| Formula | Case | Theory | Remark | Result |
|---|---|---|---|---|
| Ge(100)-(2×1) whose dimer atoms each bear one H, after 12.5 O per nm² have adsorbed | reaction H2O(g) → O(surface) + H2(g), surface unit cell of 1.28 nm² | RPBE//r²SCAN+rVV10 | r2SCAN+rVV10 missed its lab check on metals; a rebuilt layer, which a real surface needn't reach | avg. reaction energy, zero to current coverage 0.01 eV |
| 4H-SiC(11-20) dosed from the pristine state to 7.5 adsorbed HBr per nm² | reaction HBr(g) → HBr(surface, split or whole), surface unit cell of 1.07 nm² | HSE06//r²SCAN+rVV10 | r2SCAN+rVV10 missed its lab check on metals | avg. reaction energy, zero to current coverage -3.04 eV; interval-averaged reaction energy (coverage from 3.7/nm² to the current coverage) -2.80 eV |
| bare Nb(110) following oxygen adsorption, 19.6 × 10¹⁴ cm⁻² O added | reaction O(g) → O(surface), surface unit cell of 0.92 nm² | r²SCAN+rVV10 | this method missed its lab check; a rebuilt layer, which a real surface needn't reach | avg. reaction energy, zero to current coverage -7.67 eV |
| rearranged form of bare C54-TiSi2(001), after adsorbing 7.7 S per nm² | reaction 1/2 S2(g) → S(surface), 1.57 nm² cell | r²SCAN+rVV10 | not checked against measurements; a rebuilt layer, which a real surface needn't reach | avg. reaction energy, zero to current coverage -2.56 eV; interval-averaged reaction energy (coverage from 5.1/nm² to the current coverage) -2.04 eV |
| restructured a-SiO2 with OH groups after adsorption of 1.4 HCl molecules per nm² | reaction HCl(g) → HCl(surface, split or whole), surface unit cell of 1.45 nm² | RPBE//r²SCAN+rVV10 | not checked against measurements; a rebuilt layer, which a real surface needn't reach; one patch of a glass that a learned potential made | interval-averaged reaction energy (coverage from 0.7/nm² to the current coverage) -0.20 eV |
| initially bare cubic TaN(100), after adsorbing 15.6 F per nm² | reaction F(g) → F(surface), 0.77 nm² cell | rev-vdW-DF2//r²SCAN+rVV10 | not checked against measurements; a rebuilt layer, which a real surface needn't reach; r2SCAN+rVV10's magnetism here may be an artefact; the slab may be too thin; the starting surface has a lower form | avg. reaction energy, zero to current coverage -5.51 eV |
| rearranged bare monoclinic ZrO2(001) after adsorption of 5.6 HCl/nm² | reaction HCl(g) → HCl(surface, split or whole), surface unit cell of 1.07 nm² | HSE06//r²SCAN+rVV10 | not checked against measurements; a rebuilt layer, which a real surface needn't reach | avg. reaction energy, zero to current coverage -1.37 eV; interval-averaged reaction energy (coverage from 2.8/nm² to the current coverage) -0.99 eV |
| fluorinated anatase-phase TiO2(001) with 4.7 nm⁻² of terminal F, after replacing 1.6 nm⁻² O by 2 F each | reaction O(surface) + F2(g) → 2 F(surface) + 1/2 O2(g), surface unit cell of 1.28 nm² | r²SCAN+rVV10 | not checked against measurements; a rebuilt layer, which a real surface needn't reach | avg. reaction energy, zero to current coverage -4.69 eV |
| bare W(110) following nitrogen adsorption, 4.7 × 10¹⁴ cm⁻² N added | reaction N(g) → N(surface), surface unit cell of 0.85 nm² | rev-vdW-DF2//r²SCAN+rVV10 | r2SCAN+rVV10 missed its lab check | avg. reaction energy, zero to current coverage -7.14 eV |
| bare Rh(111) following chlorine adsorption, 1.3 × 10¹⁴ cm⁻² Cl added | reaction HCl(g) → Cl(surface) + 1/2 H2(g), surface unit cell of 0.75 nm² | RPBE//r²SCAN+rVV10 | r2SCAN+rVV10 missed its lab check; its electronic state is in doubt; r2SCAN+rVV10's magnetism here may be an artefact | avg. reaction energy, zero to current coverage -0.73 eV |
| bare Ru(10-10) following hydrogen adsorption, 6.5 × 10¹⁴ cm⁻² H added | reaction H(g) → H(surface), surface unit cell of 0.92 nm² | r²SCAN+rVV10 | this method missed its lab check; its electronic state is in doubt; r2SCAN+rVV10's magnetism here may be an artefact | avg. reaction energy, zero to current coverage -2.98 eV |
| GaN(0001) with F at three quarters of a monolayer relative to top Ga, after HF adsorption of 5.7 per nm² | reaction HF(g) → HF(surface, split or whole), surface unit cell of 1.05 nm² | r²SCAN+rVV10 | not checked against measurements; a rebuilt layer, which a real surface needn't reach; the polar slab has an unscreened field | avg. reaction energy, zero to current coverage -1.52 eV; interval-averaged reaction energy (coverage from 3.8/nm² to the current coverage) -1.18 eV |
| initially bare ZrN(100), after replacing 2.4 N per nm² by 3 F each | reaction N(surface) + 3 HF(g) → 3 F(surface) + NH3(g), 0.84 nm² cell | r²SCAN+rVV10 | not checked against measurements | avg. reaction energy, zero to current coverage -4.72 eV; interval-averaged reaction energy (coverage from 1.2/nm² to the current coverage) -4.77 eV |
| 12.8 Br atoms nm⁻² on initially bare CoSi2(111) ending in a Si-Co-Si trilayer | reaction HBr(g) → Br(surface) + 1/2 H2(g), surface unit cell of 1.10 nm² | RPBE//r²SCAN+rVV10 | not checked against measurements; a rebuilt layer, which a real surface needn't reach | avg. reaction energy, zero to current coverage -0.45 eV |
| initially bare Si(111), with adatoms and rest atoms (2×2), after adsorbing 7.8 Cl per nm² | reaction Cl(g) → Cl(surface), 1.53 nm² cell | HSE06//r²SCAN+rVV10 | r2SCAN+rVV10 missed its lab check on metals; a rebuilt layer, which a real surface needn't reach | avg. reaction energy, zero to current coverage -3.84 eV |
| InP(110) + 4.1 N/nm² (adsorbed on the bare surface) | reaction NH3(g) → N(surface) + 3/2 H2(g), surface unit cell of 1.47 nm² | r²SCAN+rVV10 | this method missed its lab check on metals; a rebuilt layer, which a real surface needn't reach | avg. reaction energy, zero to current coverage 1.04 eV |
| initially bare (110)-oriented rutile SnO2 after a surface uptake of 3.1 × 10¹⁴ HBr/cm² | reaction HBr(g) → HBr(surface, split or whole), surface unit cell of 1.29 nm² | HSE06//r²SCAN+rVV10 | not checked against measurements; sensitive to the slab's thickness | avg. reaction energy, zero to current coverage -2.12 eV; interval-averaged reaction energy (coverage from 2.3/nm² to the current coverage) -1.69 eV |
| diamond(111), with one H on each top C atom, after adsorbing 2.3 O per nm² | reaction 1/2 O2(g) → O(surface), surface unit cell of 0.88 nm² | RPBE//r²SCAN+rVV10 | r2SCAN+rVV10 missed its lab check on metals | avg. reaction energy, zero to current coverage -1.25 eV; interval-averaged reaction energy (coverage from 1.1/nm² to the current coverage) -1.29 eV |
| initially bare α-Al2O3(0001), after replacing 10.2 O per nm² by S | reaction O(surface) + 1/2 S2(g) → S(surface) + 1/2 O2(g), surface unit cell of 1.37 nm² | HSE06//r²SCAN+rVV10 | not checked against measurements; a rebuilt layer, which a real surface needn't reach | avg. reaction energy, zero to current coverage 2.38 eV |
| GaAs(110) + 11.8 F/nm² (adsorbed on the bare surface) | reaction HF(g) → F(surface) + 1/2 H2(g), surface unit cell of 1.35 nm² | rev-vdW-DF2//r²SCAN+rVV10 | r2SCAN+rVV10 missed its lab check on metals; a rebuilt layer, which a real surface needn't reach | avg. reaction energy, zero to current coverage -0.58 eV |
| bare Au(111) following chlorine adsorption, 6.9 × 10¹⁴ cm⁻² Cl added | reaction HCl(g) → Cl(surface) + 1/2 H2(g), surface unit cell of 0.87 nm² | RPBE//r²SCAN+rVV10 | r2SCAN+rVV10 missed its lab check; a rebuilt layer, which a real surface needn't reach | avg. reaction energy, zero to current coverage 0.37 eV |
| initially bare NiSi(010) surface (Pnma, shortest axis b) at an adsorbed O coverage of 14.2 nm⁻² | reaction H2O(g) → O(surface) + H2(g), surface unit cell of 1.13 nm² | r²SCAN+rVV10 | not checked against measurements; a rebuilt layer, which a real surface needn't reach; the starting surface has a lower form | avg. reaction energy, zero to current coverage -1.64 eV |
| initially bare NbN(100), after replacing 5.2 N per nm² by 3 F each | reaction N(surface) + 3/2 F2(g) → 3 F(surface) + 1/2 N2(g), surface unit cell of 0.78 nm² | r²SCAN+rVV10 | not checked against measurements; a rebuilt layer, which a real surface needn't reach; the slab may be too thin | avg. reaction energy, zero to current coverage -10.67 eV |
| surface-fluorinated rutile-type GeO2(110) with initial F densities of 5.6 nm⁻² (terminal) and 5.6 nm⁻² (bridging), after HF adsorption to 1.9 nm⁻² | reaction HF(g) → HF(surface, split or whole), surface unit cell of 1.07 nm² | RPBE//r²SCAN+rVV10 | not checked against measurements; sensitive to the slab's thickness | avg. reaction energy, zero to current coverage -0.06 eV; interval-averaged reaction energy (coverage from 0.9/nm² to the current coverage) -0.11 eV |
| initially bare tetragonal SrTiO3(001), TiO2-ended, after replacing 5.0 O per nm² by S | reaction O(surface) + 1/2 S2(g) → S(surface) + 1/2 O2(g), surface unit cell of 1.21 nm² | HSE06//r²SCAN+rVV10 | not checked against measurements; a rebuilt layer, which a real surface needn't reach | avg. reaction energy, zero to current coverage 1.48 eV |
| AlN(0001), with three F for every four top Al atoms, after replacing 4.0 N per nm² by 3 F each | reaction N(surface) + 3/2 F2(g) → 3 F(surface) + 1/2 N2(g), 1.00 nm² cell | HSE06//r²SCAN+rVV10 | not checked against measurements; a rebuilt layer, which a real surface needn't reach; the polar slab has an unscreened field | avg. reaction energy, zero to current coverage -11.68 eV |
| Si0.5Ge0.5(100) with 6.5 O atoms per nm² adsorbed onto its 2×1 phase of doubly Cl-occupied dimers (one Cl on each atom) | reaction 1/2 O2(g) → O(surface), surface unit cell of 1.23 nm² | r²SCAN+rVV10 | this method missed its lab check on metals; a rebuilt layer, which a real surface needn't reach; one random arrangement of the alloy | interval-averaged reaction energy (coverage from 3.3/nm² to the current coverage) -4.39 eV |
| bare Ag(100) following fluorine adsorption, 0.8 × 10¹⁴ cm⁻² F added | reaction HF(g) → F(surface) + 1/2 H2(g), surface unit cell of 1.33 nm² | r²SCAN+rVV10 | this method missed its lab check | avg. reaction energy, zero to current coverage -0.24 eV |
| initially bare Ir(100), after adsorbing 0.9 I per nm² | reaction I(g) → I(surface), 1.18 nm² cell | RPBE//r²SCAN+rVV10 | r2SCAN+rVV10 missed its lab check | avg. reaction energy, zero to current coverage -2.79 eV |
| Br-substituted bixbyite Y2O3(111) (initially bare, 0.5 O nm⁻² replaced, 2 Br for each) | reaction O(surface) + 2 HBr(g) → 2 Br(surface) + H2O(g), surface unit cell of 1.94 nm² | rev-vdW-DF2//r²SCAN+rVV10 | not checked against measurements | avg. reaction energy, zero to current coverage -3.60 eV |
| bare Pd(111) following oxygen adsorption, 22.9 × 10¹⁴ cm⁻² O added | reaction H2O(g) → O(surface) + H2(g), surface unit cell of 0.79 nm² | r²SCAN+rVV10 | this method missed its lab check; a rebuilt layer, which a real surface needn't reach; its electronic state is in doubt; r2SCAN+rVV10's magnetism here may be an artefact | avg. reaction energy, zero to current coverage 1.65 eV |
| bare Co(0001) following hydrogen adsorption, 19.0 × 10¹⁴ cm⁻² H added | reaction 1/2 H2(g) → H(surface), surface unit cell of 0.63 nm² | RPBE//r²SCAN+rVV10 | r2SCAN+rVV10 missed its lab check | avg. reaction energy, zero to current coverage -0.30 eV; interval-averaged reaction energy (coverage from 14.3/nm² to the current coverage) -0.21 eV |